N vacancy complexed with added hydrogen near the interface of a Si3N4 film with its Si(001) substrate, distance from interface 1 into the amorphous Si3N4: 3.7 Å by hybrid DFT (HSE06) (remark: one site in one model; not checked against measurements) => E_bind(H) referenced to H interstitial 4.3 Å deep in a-Si3N4, EF = EV of Si, positive for binding -0.38 eV, H binding energy, EF at the center of the Si band gap, reference interstitial H 4.3 Å into amorphous Si3N4, positive when bound 0.75 eV, Eb (>0 bound) vs. interstitial H at 4.3 Å in a-Si3N4, EF = E_CBM(Si) 0.97 eV